MnAs (space group Pnma); AM05; DOS within ~0.2 eV of E_F: 0.551 states/eV per atom; spin polarisation near the Fermi level: -37.37 %; largest local spin magnetic moment μ_spin: 1.655 μ_B; vs measured: MnAs (NiAs type, P63/mmc): ordered moment 3.5 μB (powder, for Mn, 130 K, magnetic form factor extrapolated to zero scattering vector, neutron diffraction)